First-principles data

1. Cs2CoS2F [P-3m1], neutral Co-on-S antisite, 24-atom cell: DFT (r2SCAN) (remark: doubtful) net spin moment of the cell 5 μB, largest spin moment on one atom 1.557 μB
2. Ga2TeSe [P-1], Cd(Ga) (site 3 of 4), on 1 of 16 sublattice sites: rVV10 (remark: doubtful) net spin moment of the cell 0.427 μB, largest spin moment on one atom 0.026 μB
3. TaK3Se2Po2 [Fmm2], I(Po), on 1 of 8 sublattice sites: TASK net spin moment of the cell 1 μB, largest spin moment on one atom 0.784 μB
4. NaBa2Ni3O6 [Fmmm], neutral Ba vacancy (8-fold site), 24-atom cell: AM05+U net spin moment of the cell 4 μB, largest spin moment on one atom 0.568 μB
5. ceria (CeO2) [Fm-3m], Ge substituting for O, 1 in 32: DFT (r2SCAN) net spin moment of the cell 4 μB, largest spin moment on one atom 0.352 μB
6. BiSbOS2 [P4/nmm], P(S) (1-fold site), 12.5% P-doped: r²SCAN+D4 (remark: doubtful) net spin moment of the cell 0.250 μB, largest spin moment on one atom 0.087 μB
7. SrLi2Na2P2 [R-3m], Ni(Li), on 1 of 14 sublattice sites: BLYP net spin moment of the cell 1 μB, largest spin moment on one atom 0.581 μB
8. Al3Ga5N7P [P3m1], Fe(Ga) (site 2 of 5), 6.67% Fe-doped: DFT (r2SCAN) (remark: doubtful: the moment doesn't fit the electron count, so bands are partly filled on this k-mesh) net spin moment of the cell 4.434 μB, largest spin moment on one atom 3.641 μB
9. α-Li2O, Ir(Li), on 1 of 32 sublattice sites: DFT (LDA) net spin moment of the cell 2 μB, largest spin moment on one atom 1.298 μB
10. AgLuCs2Cl6 [Fm-3m], V(Cl)^×, supercell of 40 atoms: PBEsol+SOC net spin moment of the cell 0.999 μB, largest spin moment on one atom 0.236 μB, largest orbital moment on one atom, in size 0.001 μB
11. GaTlF6 [R-3], Ge(Tl), on 1 of 4 sublattice sites: hybrid DFT (HSE06) (remark: doubtful) net spin moment of the cell 0.000 μB, largest spin moment on one atom 0.000 μB
12. VMgO2 [I41/amd], Mo(V), on 1 of 8 sublattice sites: DFT-PBEsol net spin moment of the cell 1.069 μB, largest spin moment on one atom 2.093 μB
13. AgNCO [Cmcm], Ti(Ag), 8.33% Ti-doped: rVV10 (remark: doubtful: the moment doesn't fit the electron count, so bands are partly filled on this k-mesh) net spin moment of the cell 1.444 μB, largest spin moment on one atom 0.970 μB
14. NbScO4 [Pnc2], Hf(Nb), on 1 of 4 sublattice sites: AM05 net spin moment of the cell 0.999 μB, largest spin moment on one atom 0.180 μB
15. chalcopyrite InCuTe2, Ti(In), on 1 of 10 sublattice sites: DFT (r2SCAN) net spin moment of the cell 1 μB, largest spin moment on one atom 0.977 μB
16. IrNiKCl6 [P312], H(i)^×, supercell of 27 atoms: DFT-PBEsol net spin moment of the cell 5 μB, largest spin moment on one atom 1.402 μB
17. Cu2O [Pn-3m], Sb(Cu), on 1 of 16 sublattice sites: DFT (r2SCAN) (remark: doubtful) net spin moment of the cell 1.905 μB
18. ilmenite TiNiO3 [R-3], Cl(O), on 1 of 24 sublattice sites: DFT-PBEsol (remark: not the ground state) net spin moment of the cell 15 μB, largest spin moment on one atom 1.488 μB
19. Y2Cu2O5 [Pnma], Li substituting for Cu (4-fold site), 1 in 8: r²SCAN+D3(BJ)-ATM net spin moment of the cell 1.999 μB, largest spin moment on one atom 0.553 μB
20. PbBrI [R-3m], Br(i)^×, supercell of 24 atoms: vdW-DF-C09 net spin moment of the cell 0.993 μB, largest spin moment on one atom 0.254 μB
21. Ga4P3Sb [I-42m], neutral P vacancy (site 1 of 2), 32-atom cell: DFT-PBEsol (remark: doubtful) net spin moment of the cell 0.329 μB, largest spin moment on one atom 0.035 μB
22. TlK2AsCl6 [R3], Tl(i)^×, supercell of 30 atoms: DFT-PBEsol net spin moment of the cell 1 μB, largest spin moment on one atom 0.298 μB
23. CaP [P-62m], Sn substituting for P (site 1 of 2), 1 in 18: DFT (r2SCAN) (remark: doubtful) net spin moment of the cell 0.500 μB, largest spin moment on one atom 0.072 μB
24. scheelite-type ZrGeO4, Zn(Ge), on 1 of 4 sublattice sites: DFT-PBEsol net spin moment of the cell 2 μB, largest spin moment on one atom 0.269 μB